compound	case	theory	remark	result
α-cristobalite SiO2(101) slab bearing 4.9 single silanols (≡Si-OH) per square nanometer of surface	band of the O-H stretch of weakly hydrogen-bonded OH bonded to Si (the higher in wavenumber of 2 such; 2 modes per cell) at the reacting site before the step O-H* + Hf(NEt2)4 → O-Hf(NEt2)3* + HNEt2, cell covering 1.6 square nanometres	r2SCAN+rVV10	such values missed their lab check in r2SCAN+rVV10	intensity-weighted centroid of the harmonic frequencies 3773 cm^-1; harmonic frequency with H replaced by D 2747 cm^-1
a-InGaZnO4 surface at a coverage of 6.9 OH/nm²	gain peak (mostly the O-H stretch of hydrogen-bonded OH bonded to Ga and In) in the infrared difference spectrum (after less before, reacting groups only, field normal to the surface, 20 cm-1 line width) of the step O-ZrCl3* + H2O → O-ZrCl2(OH)* + HCl (earlier: ZrCl4 binds at O-H and loses Cl as HCl), cell covering 1.2 square nanometres	r2SCAN+rVV10	such values missed their lab check in r2SCAN+rVV10; one small patch, and a learned potential made the glass; other bonds also changed, which the equation doesn't show; the product may have lower forms	harmonic frequency ω 3302 cm^-1
Si(110) surface with all other sites capped by H	band of the Ge-H stretch of GeH bonded to Ge and two Si (one mode per cell) at the reacting site after the step GeH4(g) → GeH3* + H* (at two bonded surface atoms (bare Ge and bare Ge)), cell covering 1.3 square nanometres	rev-vdW-DF2	the product may have lower forms	harmonic frequency ω 1969 cm^-1
hydroxylated monoclinic HfO2(-111) with terminal and bridging OH densities of 2.3 and 2.3 nm⁻² respectively	band of the skeletal bend at C bonded to Mo and O (mixed with the skeletal bend at Mo bonded to five C and O; skeletal bend at O bonded to C and Hf; the 4th highest in wavenumber of 4 such; one mode per cell) at the reacting site after the step Mo(CO)6 → Mo(CO)5* + CO, cell covering 1.3 square nanometres	DFT (PBEsol)	such values missed their lab check in r2SCAN+rVV10; the product may have lower forms	harmonic frequency ω 333 cm^-1